DFT-r2SCAN gives a neutral In vacancy (V_{In}) in InAlPSb (space group P3m1) (36-site supercell, all Δμ = 0 relative to the elemental phases) a defect formation energy of 1.0 eV. DFT-PBEsol gives a neutral Pt vacancy (site 1 of 5) in Y3Pt12Ga (space group P4/mmm) (32-atom cell) an average DOS within approximately ±0.4 eV of the Fermi level of 0.597 states/eV per atom. DFT-HSE06 gives the (11-20) surface of Ti4CrAlN2 (space group P-6m2) (7.3 Å film) (remark: doubtful) a largest atomic spin magnetic moment of 3.873 μB. DFT-HSE06 gives a neutral Zr vacancy (V_{Zr}) in MgZrPdCu intermetallic (space group F-43m) (32-site supercell, all Δμ = 0 relative to the elemental phases) (remark: doubtful: it includes the strain energy of another functional's geometry) a defect formation energy of 2.4 eV. optB88-vdW gives a neutral W vacancy in W2B (space group I4/mcm) (24-atom cell, W-rich) (remark: doubtful: it includes the strain energy of another functional's geometry) a defect formation energy of 2.3 eV. DFT-HSE06 predicts that Cu2MoSe4 (space group I-42m) has a computed widest band gap in the vicinity of the Fermi level of 1.532 eV and a computed energy of the lowest unoccupied state relative to the highest occupied state of 1.532 eV. DFT-r2SCAN predicts that a neutral Cd vacancy (site 3 of 6) in Cd2SeTe (space group Pmm2) (24-atom cell, from the pure elements) (remark: doubtful: the cell, or its vacuum, may be too small for this result) has a defect formation energy of 2.7 eV. TM predicts that the (001) face of Ta2Nb2Mn intermetallic (space group I4/mmm) (8.1 Å thick) (remark: doubtful: it includes the strain energy of another functional's geometry) has a surface energy per unit area of 3.2 J m-2.